{"compound": "cubic Al(111)/tetragonal AgGaTe2(110), coincidence cell 2", "method": "r2SCAN+rVV10", "shortest interatomic distance across the interface [Å]": 2.65, "interface dipole barrier [eV]": -0.306}
{"compound": "Fm-3m SrF2(111) on C2/c SrAl4O7(110), fit 2", "method": "r2SCAN+rVV10", "separation work [J/m^2]": 1.12, "shortest interatomic distance across the interface [Å]": 1.75, "interface dipole barrier [eV]": -0.212}
{"compound": "AlAs0.0625Sb0.9375/GaSb on GaSb(001)", "method": "HSE06+SOC", "CBO (second layer relative to the first layer) [eV]": -0.419, "VBO (first layer relative to the second layer) [eV]": -0.493, "calculated band gap E_g of the first layer [eV]": 1.50, "calculated band gap E_g of the second layer [eV]": 0.589}
{"compound": "cubic CuCl(110) with a monoclinic MoO2(10-1) overlayer", "method": "r2SCAN+rVV10 with HSE06 band edges", "remark": "this method failed a lab check: a barrier's change between two metals on one substrate", "Schottky barrier to the conduction band [eV]": 1.54, "Schottky barrier to the valence band [eV]": 0.828}